Calculated properties

According to r2SCAN, Cd substituting for Ga in AlGa3Sb4 (space group P-43m) (1 in 12) (remark: doubtful) has a ΔE_sub of 0.61 eV.

According to PET-OMat-S (machine-learned potential), a substitutional Si impurity at the Bi site in β-bismuth tetratitanate (substituted fraction x = 1/4) has a ΔE_sub of -0.69 eV.

At the PBE level, a substitutional Ge impurity at the Sn site (6-fold site) in Co3Sn2S2 (space group R-3m, No. 166) (substituted fraction x = 1/8) shows a ΔE_sub of 0.39 eV.

According to r2SCAN, a substitutional Br impurity at the S site (site 1 of 2) in Cu2In2S3Se (space group C2, No. 5) (substituted fraction x = 1/12) (remark: doubtful: it includes the strain energy of another functional's geometry) has a ΔE_sub of 1.24 eV.

According to PBEsol, a substitutional Zn impurity at the Al site in Cu2GaAlO4 (space group P-3m1, No. 164) (doped at 1 in 4, biaxially strained by -1.2% in the (0001) plane) has a ΔE_sub of 5.06 eV.

According to PET-OMAD-S (machine-learned potential), a substitutional Ga impurity at the Al site (6-fold site) in Al3S4 (space group I41/amd, No. 141) (substituted fraction x = 1/12) has a ΔE_sub of 0.63 eV.

At the PET-MAD-S 1.6 (machine-learned potential) level, a substitutional In impurity at the Au site in β-Ti3Au (space group Pm-3n, No. 223) (substituted fraction x = 1/8) shows a ΔE_sub of 0.97 eV.

According to SevenNet-0+D3(BJ) (machine-learned potential), a substitutional Se impurity at the N site in a sheet of boron nitride (substituted fraction x = 1/16) has a ΔE_sub of 3.92 eV.